Calculated properties

With r2SCAN+rVV10//rev-vdW-DF2, we obtain for Hf(CH3NCH2)* on Si-terminated HfSi(210) (cell axes b < c < a) (remark: the same calculation in rev-vdW-DF2 missed its lab check) a formation energy taking Hf(s), CH4(g), NH3(g) and H2(g) as the reference states of 2.12 eV.
Calculations on cadmium interstitial migration in zirconium nitride (space group #225) with PBEsol on r2SCAN geometries (remark: not checked against measurements) yield an activation energy for migration in three dimensions of 2.10 eV, a highest saddle-point energy along the Cd diffusion path relative to bulk Cd of 13.65 eV, a ΔE (true interstitial − most stable form, on a host atom's site) of 1.29 eV and an interstitial migration energy Em along a path that never takes a substitutional site of 0.81 eV.
Calculations on the etch step (*O)SiF3 + H(g) → *OH + SiF3(g) (H• breaking the last Si-O back bond, from the O side; once the site has reacted with 1 HF) on (0001) face of alpha-quartz SiO2 bearing 9.7 geminal silanols per square nanometer (1.44 nm² cell) with r2SCAN+rVV10 (remark: not checked against measurements) yield an energy of the separated products relative to the separated reactants of 0.81 eV.
With HISS, we obtain for a substitutional chlorine impurity (Cl_O) in an amorphous oxide of Ga and Zn in the atomic ratio 1:1 (at an O site originally bonded to Ga at 1.86 Å, Ga at 1.87 Å, Zn at 1.93 Å) (remark: a learned potential made the glass; not checked against measurements; one site in one model; the ion has left its site, so it's more like an interstitial near a neutral vacancy) an E_CBM - E(1+/1-) of -0.02 eV.
With G0W0@ωB97X-D3(BJ)//ωB97X-D3(BJ), we obtain for gaseous Au(PH3) (name: (phosphine)gold) (remark: not checked against measurements) a binding energy of occupied level 1, counted from the highest, with levels of like energy grouped of 6.5 eV, a binding energy of occupied level 2, counted from the highest, with levels of like energy grouped of 9.5 eV, a binding energy of occupied level 3, counted from the highest, with levels of like energy grouped of 9.9 eV, a binding energy of occupied level 4, counted from the highest, with levels of like energy grouped of 10.5 eV, a binding energy of occupied level 5, counted from the highest, with levels of like energy grouped of 10.8 eV and a binding energy of occupied level 6, counted from the highest, with levels of like energy grouped of 13.3 eV.
Calculations on dissolved Cr in titanium (space group #194) with optB86b-vdW on r2SCAN geometries (remark: the same calculation in r2SCAN missed its lab check; this route is in doubt) yield an activation energy for interstitial diffusion at equilibrium, referenced to the most stable site of 1.17 eV.
With ωB97X-D3(BJ), we obtain for gaseous Hf(CH3CH(CH3)O)I3 an electric dipole moment of 3.60 D.
With RPBE//r2SCAN+rVV10, we obtain for the reaction SiH2CH3* → SiH2* + CH3* (decomposition of an adsorbed fragment; the group's CH3 moves to a surface Si atom that is two bonds from its site, and its Si atom bonds to a surface Si atom that is bonded to its site) at two neighbouring rebonded atoms at a step's foot (Si-SiH2CH3 and Si-H) on otherwise uncovered (2×1) Si(001) with SB steps in the rebonded configuration (4.73 nm² cell) (remark: not checked against measurements; a bare dimer is flat rather than buckled in some state; its electronic state is in doubt; the steps were kept buckled, though a level form with spins is lower in some methods) a reaction energy, E(products) − E(reactants) of -0.54 eV and an E_rxn to the product, at the best site located of -0.04 eV.
With PBEsol on rescaled r2SCAN geometries, we obtain for an excess fluorine atom in a-Ta75Si25 (in one cell, at the highest saddle of the easiest endless path, with nearby atoms Ta 2.14, Ta 2.17, Ta 2.29, Ta 2.31 Å away, without zero-point energy) (remark: not checked against measurements; for H in metallic glasses such barriers are mostly above the measured ones; a learned potential made the glass) a per-atom activation energy of the permeation coefficient with F2 gas as the reference state of -0.93 eV.
With DD-r2SCAN, we obtain for substitutional carbon on the oxygen site in hexagonal lanthanum oxide (space group #164) (net spin 2 μB at charge +2 and 1 μB at charge +1) (remark: one charge is never the lowest (negative U); such values missed their lab check) a Franck–Condon shift dFC in charge state +2, from the geometry of charge state +1 of 1.06 eV, a Huang–Rhys factor in charge state +2, starting from the geometry of charge state +1 of 34, an effective phonon frequency ħΩ for charge state +2 in the +2/+1 configuration coordinate diagram of 26 meV, a Franck–Condon shift dFC in charge state +1, from the geometry of charge state +2 of 1.06 eV, a Huang–Rhys factor in charge state +1, starting from the geometry of charge state +2 of 35 and an effective phonon frequency ħΩ for charge state +1 in the +2/+1 configuration coordinate diagram of 25 meV.
With ωB97M-V//ωB97X-D3(BJ), we obtain for the gas-phase protolysis Pt(CH3O)(CH3)2Cp + CH3OH → Pt(CH3O)2(CH3)Cp + CH4 (remark: this method missed its lab check on transition metals' reaction enthalpies) a heat of reaction ΔH at 298 K of 33.6 kJ mol⁻¹, a ΔrG(100 °C, 1 bar) of 47.0 kJ mol⁻¹, a ΔrG(200 °C, 1 bar) of 50.6 kJ mol⁻¹, a ΔrG(300 °C, 1 bar) of 54.2 kJ mol⁻¹ and a ΔrG(400 °C, 1 bar) of 57.8 kJ mol⁻¹.
With r²SCAN, we obtain for the Cl-S pair (Cl on Mo's site and S on Mo's site) in molybdenum (space group #229) (108-site supercell, 2.84 Å apart, on lattice sites 2.73 Å apart, sharing no host neighbours) (remark: this method missed its lab check on indium's pairs in Cu and Ag) a pair binding energy (positive when binding is favorable) of 0.960 eV.
With RPBE//r2SCAN+rVV10, we obtain for the etch step (*Ge)2GeCl2 + H2O(g) → (*Ge)GeCl2(OH) + *GeH (H2O breaking the Ge-Ge back bond; once the site has reacted with 1 Cl2) on Ge(100)-(2×1), with one Cl on each dimer atom (1.28 nm² cell) (remark: r2SCAN+rVV10 missed its lab check on barriers; a higher saddle may lie on the way; includes the strain of a crowded layer; the saddle covers only a later part of the step; the saddle covers only part of the step) an energy barrier for the reverse reaction of 0.63 eV.
With r2SCAN+rVV10, we obtain for the etch step ClF3(g) → ClF2 (on a further N) + F (on the site's own Si), with none of the surface's bonds parted (the first reaction of ClF3 near the Si-N back bond of (*N)SiF3; once the site has reacted with 2 HF) on amorphous Si3N4 with 4.3 F and 4.3 NH per nm² (at a site with one Si that starts bonded to F at 1.57, F at 1.58, F at 1.58 and N at 1.67 Å, 1.16 nm² cell) (remark: one patch of a glass that a learned potential made; one site of one small amorphous model; the surface is metastable, as it has a lower form; so low a frequency is only rough) a lower limit of the transition-state imaginary vibrational frequency of 112 1/cm.
With r2SCAN-D4/SMD//B3LYP-D4, we obtain for the aqueous cleavage of the Ge-Si bond of GeH2(SiH3)-SiH3 (a cluster model of SiGe) by water (2 further explicit waters, in pure water, an alternative to the lowest path found, direct path with no adduct) (remark: this method missed its lab check; ωB97M-V's barriers for Ge and SiGe are far above those from measured etch rates) an overall free-energy barrier ΔG‡ (25 °C, largest climb from the reactants or any earlier minimum) of 208.6 kJ mol⁻¹.
With r²SCAN, we obtain for a copper interstitial in zincblende cadmium telluride (space group #216) (in the lowest form on its migration path) (remark: a rival form or path lies close; not checked against measurements) a lowest principal value of the elastic dipole tensor for q = +1, EF = E_VBM (positive = expansive) of 2.4 eV, an elastic dipole tensor, middle principal component, q = +1, EF at VBM, positive if the defect expands the lattice of 2.4 eV and a largest principal elastic dipole component, q = +1, Fermi level referenced to and set at the VBM (positive sign for lattice dilation) of 4.8 eV.
Calculations on a Si atom (bonded to 4 N at 1.65 to 1.86 Å; 3.3 Å from the defect's centre; 5.1 Å into the amorphous Si3N4 from the interface at the metal face (0001) of Al0.25Ga0.75N) at interstitial H (charge +1; 4.7 Å into the amorphous Si3N4 from the interface at the N face (000-1) of Al0.25Ga0.75N) in a stack of Si3N4/Al0.25Ga0.75N stack with interfaces on the polar Al0.25Ga0.75N faces with HSE06 ΔSCF (remark: atoms' shifts narrowly missed their lab check; one small model of the interface; the frozen core made Si's shifts 12% too large in test molecules) yield an EB(Si 2p, with defect) − EB(Si 2p, same atom without defect) of 0.39 eV.
Calculations on the reaction Ni(CH2CHCH2)(Cp)* → Ni(Cp)* + CH2CHCH2* on Ni/Si-terminated NiSi(111) precovered with 4.3 I per nm² (1.16 nm² cell) with harmonic transition-state theory on rev-vdW-DF2 (remark: this method missed its lab check on clean surfaces' barriers; the layer rearranges into a higher form than its reference, and a lower one may exist; any barrier to entering the layer is left out; may be too fast, as any rise to the separated fragments isn't counted) yield a log10 of the reactive sticking probability at 300 °C, assuming no blocking by the layer of -8.5.
Calculations on boron in-diffusion at the Ni-terminated δ-Ni2Si(100) surface (axes b < a < c, 1.9 B atoms/nm², from its most stable site up to 2.15 Å deep to that 2.15 to 4.3 Å deep) with rev-vdW-DF2 + harmonic transition-state theory (remark: not checked against measurements; a whole plane shifted sideways, so it may depend on the slab's size) yield a lg(k/s⁻¹) at 200 °C of -10.6, a lg(k/s⁻¹) at 300 °C of -6.5 and a lg(k/s⁻¹) at 400 °C of -3.6.
With B3LYP-D4/C-PCM with 12 explicit outer waters, we obtain for aqueous [Zr(C3H2O4)(OH)(H2O)4]⁺ (pentagonal bipyramidal, singlet, ligand bound by 2 carboxyl O; ligand, in any protonation state: malonate) an average bond distance between Zr and the carboxyl O of the ligand of 2.116 angstrom, a d_avg(Zr–OH) of 2.011 angstrom, a ⟨r(Zr–OH2)⟩ of 2.249 angstrom, a number of hydrogen bonds accepted from the solute by outer-shell water molecules of 8 and a number of H-bonds accepted from outer-shell waters of 5.
With r2SCAN+rVV10//rev-vdW-DF2, we obtain for the reaction WO2Cl* → WO2* + Cl* on Si-terminated tetragonal WSi2(112) precovered with 12.9 O per nm² (1.24 nm² cell) (remark: the same calculation in rev-vdW-DF2 missed its lab check on clean surfaces' barriers; the surface itself rearranges; the layer rearranges into a higher form than its reference, and a lower one may exist; the saddle has no imaginary mode on a rigid slab; may include a further rebuilding of the surface) an activation energy from the adsorbed reactant of 0.31 eV and a reverse activation energy relative to the separately adsorbed products of 0.32 eV.
With binary-encounter-Bethe (BEB) theory on G0W0 levels//ωB97X-D3(BJ), we obtain for gaseous ClF5 (name: chlorine pentafluoride) (remark: not checked against measurements) a 200 eV total electron ionisation (EI) cross-section of 8.20 Å², a 500 eV total electron ionisation (EI) cross-section of 5.49 Å² and a 1000 eV total electron ionisation (EI) cross-section of 3.51 Å².
With HSE, we obtain for a pair made of substitutional phosphorus on the silicon site and a vacancy on the silicon sublattice in zincblende SiGe (an ordered alloy, net spin 1 μB at charge -2 and 0 μB at charge -3) (remark: the same atoms are lower as another defect; such barriers missed their lab check, and real ones can be far lower) a classical electron trapping barrier from configuration-coordinate potential energy curves, defect charge -2 before capture of 0.01 eV, a Marcus-theory energy barrier to electron capture, initial charge -2 of 0.01 eV and an activation barrier for capture of a hole at charge -3, Marcus model of 1.63 eV.
Calculations on an In atom (bonded to 5 O; 3.42 Å from the defect) at interstitial H (charge -1; as H on metal; nearest metals In at 1.9 Å, In at 1.9 Å, In at 2.5 Å, In at 3.1 Å and In at 3.4 Å) in amorphous In-Zn-O with In:Zn = 2:1 with r²SCAN (remark: such values missed their lab check, which had only other elements; a learned potential made the glass; the structure isn't a minimum in HSE06; usually not the lowest form at this charge; includes a lasting rearrangement of the glass) yield an indium-115 quadrupolar coupling C_Q of -130 MHz and an EFG asymmetry parameter η of 0.61.